compound  symmetry  functional  result
Ti2MgCN2  No. 164  r²SCAN+rVV10  ΔEf -1.4 eV/atom
nickel beryllium silicide (Ni6Be3Si)  No. 123  DFT (r2SCAN)  magnetic moment per atom 0.0 Bohr magnetons per atom